DFT results

| Compound | Space group | Case | Theory | Result |
|---|---|---|---|---|
| LiSi3P3 | Pbam | light: 520, lifetime: 1, gap: HSE06, bands: semilocal | a photovoltaic cell's simulation (drift-diffusion, with HSE06's gap and AMSET on r²SCAN's bands) | monochromatic cell efficiency η at 520 nm 34.7 %; open-circuit voltage under 520 nm laser illumination 1.34 V; short-circuit current per unit incident power under 520 nm laser illumination 339 mA/W; FF under 520 nm laser irradiation 77 % |
| ZnAlSbTe | R3m | - | a photovoltaic cell's simulation (drift-diffusion, with HSE06's gap and AMSET on r²SCAN's bands) | monochromatic cell efficiency η at 520 nm 46.2 %; FF under 520 nm laser irradiation 86 %; short-circuit current per unit incident power under 520 nm laser illumination 384 mA/W; open-circuit voltage under 520 nm laser illumination 1.41 V |
| Ag2CdGeTe2Se2 | C2 | - | a photovoltaic cell's simulation (drift-diffusion, with HSE06's gap and AMSET on r²SCAN's bands) | monochromatic cell efficiency η at 520 nm 11.4 %; FF under 520 nm laser irradiation 69 %; short-circuit current per unit incident power under 520 nm laser illumination 413 mA/W; open-circuit voltage under 520 nm laser illumination 0.40 V |